DFT results

crystal  system  functional  remark  initial-state O 1s binding-energy shift (relative to its element's mean in the defect-free film) [eV]  initial-state O 1s binding-energy shift (relative to the same atom without the defect) [eV]
a-InZnO (In:Zn = 2:1)  O atom (bonded to 2 In and 2 Zn; 2.52 Å from the defect) at an O vacancy holding one H (charge -1; as H on metal; the missing O was bonded to 3 In and 1 Zn; nearest metals In at 1.9 Å, In at 2.1 Å, In at 2.6 Å, Zn at 2.7 Å and In at 2.9 Å)  r²SCAN  not checked against measurements; a learned potential made the glass; it may ionize in a larger cell; metals trap two of the electrons, and in HSE06 such forms are almost never as stable as charge +1; without the cell's charged background, about 0.2 eV higher per unit of positive charge; with the core hole its sign may differ  -0.23  -0.74
a-InGaO (In:Ga = 1:2)  O atom (bonded to 1 In and 2 Ga; 3.39 Å from the defect) at an O vacancy holding two H (charge 0; as two H on metals; the missing O was bonded to 1 In and 2 Ga; nearest metals Ga at 2.0 Å, Ga at 2.2 Å, In at 2.3 Å, Ga at 2.8 Å and Ga at 3.5 Å)  r²SCAN  not checked against measurements; a learned potential made the glass; with the core hole its sign may differ  -0.02  0.10
amorphous 1:4:1 indium-gallium-zinc oxide  O atom (bonded to 1 Ga and 2 Zn; 3.79 Å from the defect) at interstitial H (charge -1; as a hydroxyl; nearest metals Zn at 2.4 Å, Ga at 2.5 Å, In at 2.6 Å, Zn at 2.7 Å and Zn at 2.7 Å)  r²SCAN  not checked against measurements; a learned potential made the glass; it may ionize in a larger cell; metals trap two of the electrons, and in HSE06 such forms are almost never as stable as charge +1; without the cell's charged background, about 0.2 eV higher per unit of positive charge; with the core hole its sign may differ  -0.44  -0.36
amorphous InGaZnO4 of low density (5.24 g/cm³)  O atom (bonded to 1 In, 1 Ga and 1 Zn; 2.75 Å from the defect) at interstitial H (charge +1; as a hydroxyl; nearest metals Zn at 2.4 Å, Zn at 2.4 Å, Zn at 2.7 Å, In at 2.8 Å and Ga at 2.9 Å)  r²SCAN  not checked against measurements; a learned potential made the glass; includes a lasting rearrangement of the glass; without the cell's charged background, about 0.2 eV higher per unit of positive charge; with the core hole its sign may differ  -0.24  -0.15
a-GaZnO (Ga:Zn = 1:2)  O atom (bonded to 1 Ga and 3 Zn; 2.99 Å from the defect) at an O vacancy holding two H (charge 0; as two H on metals; the missing O was bonded to 1 Ga and 3 Zn; nearest metals Ga at 1.7 Å, Zn at 2.2 Å, Zn at 2.4 Å, Zn at 2.5 Å and Zn at 3.3 Å)  r²SCAN  not checked against measurements; a learned potential made the glass; includes a lasting rearrangement of the glass; with the core hole its sign may differ  0.31  0.06
amorphous 2:1:3 indium-gallium-zinc oxide  O atom (bonded to 4 Zn; 3.06 Å from the defect) at an O vacancy (charge 0; the missing O was bonded to 1 Ga and 3 Zn; nearest metals Ga at 1.6 Å, Zn at 1.7 Å, Zn at 1.9 Å, Zn at 2.4 Å and Zn at 3.4 Å)  r²SCAN  not checked against measurements; a learned potential made the glass; with the core hole its sign may differ  -0.07  0.14
a-GaZnO (Ga:Zn = 2:1)  O atom (bonded to 2 Ga and 1 Zn; 2.89 Å from the defect) at an O vacancy holding one H (charge +1; as H on metal; the missing O was bonded to 2 Ga and 2 Zn; nearest metals Ga at 2.2 Å, Zn at 2.4 Å, Ga at 2.4 Å, Zn at 2.6 Å and Ga at 3.5 Å)  r²SCAN  not checked against measurements; a learned potential made the glass; without the cell's charged background, about 0.2 eV higher per unit of positive charge; with the core hole its sign may differ  0.05  0.02
amorphous 3:2:1 indium-gallium-zinc oxide  O atom (bonded to 2 In and 1 Ga; 3.04 Å from the defect) at interstitial H (charge -1; as a hydroxyl; nearest metals Ga at 2.6 Å, Ga at 2.6 Å, In at 2.6 Å, Ga at 2.6 Å and In at 2.7 Å)  r²SCAN  not checked against measurements; a learned potential made the glass; it may ionize in a larger cell; metals trap two of the electrons, and in HSE06 such forms are almost never as stable as charge +1; without the cell's charged background, about 0.2 eV higher per unit of positive charge; with the core hole its sign may differ  -0.14  -0.22
amorphous In-Ga-Zn oxide (In:Ga:Zn = 3:1:1)  O atom (bonded to 3 In and 1 Zn; 3.50 Å from the defect) at interstitial H (charge +1; as a hydroxyl; nearest metals In at 2.6 Å, In at 2.6 Å, In at 2.6 Å, Ga at 2.7 Å and In at 2.8 Å)  r²SCAN  not checked against measurements; a learned potential made the glass; includes a lasting rearrangement of the glass; without the cell's charged background, about 0.2 eV higher per unit of positive charge; with the core hole its sign may differ  -0.05  0.05
amorphous In-Ga-Zn oxide (In:Ga:Zn = 2:3:1)  O atom (bonded to 1 In and 2 Ga; 3.62 Å from the defect) at an O vacancy (charge 0; the missing O was bonded to 1 In and 2 Ga; nearest metals Ga at 1.6 Å, Ga at 1.6 Å, In at 2.3 Å, Ga at 3.5 Å and Ga at 3.8 Å)  r²SCAN  not checked against measurements; a learned potential made the glass; with the core hole its sign may differ  -0.30  -0.07
amorphous 1:1:2 indium-gallium-zinc oxide  O atom (bonded to 1 In, 1 Ga and 1 Zn; 2.99 Å from the defect) at an O vacancy holding two H (charge +2; as one H on metal and a hydroxyl; the missing O was bonded to 1 In, 1 Ga and 2 Zn; nearest metals Zn at 2.0 Å, Zn at 2.0 Å, In at 2.2 Å, Ga at 2.4 Å and Zn at 3.4 Å)  r²SCAN  not checked against measurements; a learned potential made the glass; without the cell's charged background, about 0.2 eV higher per unit of positive charge; with the core hole its sign may differ  0.38  0.23
a-InZnO (In:Zn = 1:2)  O atom (bonded to 1 In and 3 Zn; 2.98 Å from the defect) at an O vacancy holding one H (charge +1; as H on metal; the missing O was bonded to 1 In and 3 Zn; nearest metals Zn at 1.9 Å, Zn at 1.9 Å, In at 2.4 Å, Zn at 2.8 Å and In at 3.0 Å)  r²SCAN  not checked against measurements; a learned potential made the glass; includes a lasting rearrangement of the glass; without the cell's charged background, about 0.2 eV higher per unit of positive charge; with the core hole its sign may differ  -0.10  -0.02
a-InGaO (In:Ga = 2:1)  O atom (bonded to 2 In and 1 Ga; 3.68 Å from the defect) at an O vacancy holding two H (charge +2; as one H on metal and a hydroxyl; the missing O was bonded to 2 In and 1 Ga; nearest metals Ga at 1.9 Å, In at 2.2 Å, In at 2.2 Å, In at 3.4 Å and In at 3.7 Å)  r²SCAN  not checked against measurements; a learned potential made the glass; without the cell's charged background, about 0.2 eV higher per unit of positive charge; with the core hole its sign may differ  -0.26  0.22
am-Ga$_{2}$O$_{3}$  O atom (bonded to 3 Ga; 2.73 Å from the defect) at an O vacancy (charge 0; the missing O was bonded to 3 Ga; nearest metals Ga at 1.4 Å, Ga at 1.5 Å, Ga at 2.3 Å, Ga at 3.3 Å and Ga at 3.3 Å)  r²SCAN  not checked against measurements; a learned potential made the glass; with the core hole its sign may differ  0.53  0.14
amorphous In-Ga-Zn oxide (In:Ga:Zn = 1:2:1)  O atom (bonded to 1 In, 1 Ga and 1 Zn; 3.37 Å from the defect) at interstitial H (charge -1; as a hydroxyl; nearest metals Ga at 2.2 Å, Zn at 2.4 Å, Zn at 2.5 Å, Ga at 2.5 Å and Zn at 2.6 Å)  r²SCAN  not checked against measurements; a learned potential made the glass; metals trap two of the electrons, and in HSE06 such forms are almost never as stable as charge +1; includes a lasting rearrangement of the glass; without the cell's charged background, about 0.2 eV higher per unit of positive charge; with the core hole its sign may differ  -0.71  -0.02
amorphous In-Zn oxide (In:Zn = 5:1)  O atom (bonded to 4 In; 3.96 Å from the defect) at interstitial H (charge -1; as a hydroxyl; nearest metals Zn at 2.4 Å, In at 2.6 Å, In at 2.9 Å, In at 3.0 Å and In at 3.0 Å)  r²SCAN  not checked against measurements; a learned potential made the glass; the structure isn't a minimum in HSE06; it may ionize in a larger cell; metals trap two of the electrons, and in HSE06 such forms are almost never as stable as charge +1; includes a lasting rearrangement of the glass; without the cell's charged background, about 0.2 eV higher per unit of positive charge; with the core hole its sign may differ  -0.04  0.08
a-GaZnO (Ga:Zn = 5:1)  O atom (bonded to 3 Ga; 2.69 Å from the defect) at an O vacancy (charge +2; the missing O was bonded to 3 Ga; nearest metals Ga at 2.0 Å, Ga at 2.1 Å, Ga at 2.7 Å, Ga at 2.9 Å and Ga at 3.3 Å)  r²SCAN  not checked against measurements; a learned potential made the glass; includes a lasting rearrangement of the glass; without the cell's charged background, about 0.2 eV higher per unit of positive charge; with the core hole its sign may differ  0.99  0.19
amorphous In-Ga-Zn oxide (In:Ga:Zn = 5:1:6)  O atom (bonded to 4 Zn; 3.32 Å from the defect) at an O vacancy (charge 0; the missing O was bonded to 1 In and 3 Zn; nearest metals In at 1.8 Å, Zn at 1.9 Å, Zn at 2.1 Å, Zn at 2.7 Å and Zn at 3.7 Å)  r²SCAN  not checked against measurements; a learned potential made the glass; with the core hole its sign may differ  0.22  0.14
a-InGaO (In:Ga = 1:5)  O atom (bonded to 3 Ga; 3.19 Å from the defect) at an O vacancy (charge +2; the missing O was bonded to 1 In and 2 Ga; nearest metals Ga at 2.5 Å, In at 2.7 Å, In at 3.4 Å, Ga at 3.6 Å and Ga at 3.7 Å)  r²SCAN  not checked against measurements; a learned potential made the glass; includes a lasting rearrangement of the glass; without the cell's charged background, about 0.2 eV higher per unit of positive charge; with the core hole its sign may differ  -0.51  -0.46
a-GaZnO (Ga:Zn = 1:1)  O atom (bonded to 2 Ga and 1 Zn; 2.85 Å from the defect) at an O vacancy holding one H (charge -1; as H on metal; the missing O was bonded to 2 Ga and 1 Zn; nearest metals Ga at 1.9 Å, Zn at 2.1 Å, Ga at 2.6 Å, Zn at 3.0 Å and Zn at 3.1 Å)  r²SCAN  not checked against measurements; a learned potential made the glass; metals trap two of the electrons; without the cell's charged background, about 0.2 eV higher per unit of positive charge; with the core hole its sign may differ  0.03  -0.14
amorphous In-Ga-Zn oxide (In:Ga:Zn = 1:3:6)  O atom (neighbours Ga at 1.90 Å (which has 4 O), Zn at 1.97 Å (4 O), Zn at 2.03 Å (3 O), In at 2.17 Å (5 O); 2.61 Å from the defect) at an O vacancy (charge 0; the missing O was bonded to 1 Ga and 3 Zn; nearest metals Ga at 1.6 Å, Zn at 1.7 Å, Zn at 1.8 Å, Zn at 2.7 Å and Zn at 3.0 Å)  r²SCAN  not checked against measurements; a learned potential made the glass; with the core hole its sign may differ  0.91  0.22
a-GaZnO (Ga:Zn = 1:5)  O atom (bonded to 1 Ga and 3 Zn; 3.62 Å from the defect) at an O vacancy (charge +2; the missing O was bonded to 2 Ga and 1 Zn; nearest metals Ga at 2.1 Å, Zn at 2.6 Å, Zn at 3.0 Å, Ga at 3.3 Å and Zn at 3.4 Å)  r²SCAN  not checked against measurements; a learned potential made the glass; without the cell's charged background, about 0.2 eV higher per unit of positive charge; with the core hole its sign may differ  0.49  0.24
a-InZnO (In:Zn = 1:5)  O atom (bonded to 4 Zn; 3.95 Å from the defect) at an O vacancy (charge +2; the missing O was bonded to 2 In and 2 Zn; nearest metals Zn at 2.3 Å, Zn at 2.4 Å, In at 2.4 Å, In at 2.7 Å and Zn at 2.9 Å)  r²SCAN  not checked against measurements; a learned potential made the glass; without the cell's charged background, about 0.2 eV higher per unit of positive charge; with the core hole its sign may differ  0.12  0.05
amorphous 10:1:1 indium-gallium-zinc oxide  O atom (bonded to 2 In and 1 Zn; 3.39 Å from the defect) at an O vacancy (charge 0; the missing O was bonded to 2 In, 1 Ga and 1 Zn; nearest metals In at 1.4 Å, Ga at 1.7 Å, In at 2.5 Å, Zn at 2.6 Å and In at 3.5 Å)  r²SCAN  not checked against measurements; a learned potential made the glass; with the core hole its sign may differ  -0.38  0.11